PET-OMat-S (machine-learned potential) gives HfVBi (I4/mmm, no. 139) (remark: doubtful: the cell and its end members may not have kept one structure) an E_mix (ref. V2Bi and Hf2Bi, both I4/mmm) of -33.89 meV per atom.